DFT results

HfSiS(100) slab (space group P4/nmm), t_film = 3.5 Å by WC => work function 4.51 eV